## Be3 Te4 Zn1 (I4̄2m), neutral missing zinc atom (v_Zn)
r2SCAN+rVV10 with the RPA's correction results
energy of a vacancy of Zn with the RPA's correction: 3.09 eV